Formula & Symmetry & System & Method & Remark & Theoretical band gap [eV] \\
\hline
ordered SnS0.5Se0.5 & Amm2, no. 38 & - & rev-vdW-DF2 & doubtful: the k-points may have missed a band edge, or a crossing of bands & 0.39 \\
Sr2SnBiP2 & P4mm & (110) surface, 12.6 Å film & r2SCAN & - & 0.00 \\
Ti2ZrNbSi8 & Cm, no. 8 & - & r2SCAN+rVV10 & - & 0.00 \\
ordered W0.5Mo0.5O3 & Pm, no. 6 & free-standing 2D crystal, 1 layer & HSE06@PBE & - & 2.79 \\